compound	space group	system	theory	density of states within about 0.2 eV of the Fermi level [states/eV per atom]
AuZn5	#189	under 2.5 GPa	DFT-HSE06	0.140